Computed values

tetragonal La2Pd2S5 (#87) / r2SCAN+rVV10 / E_form: -1.52 eV/atom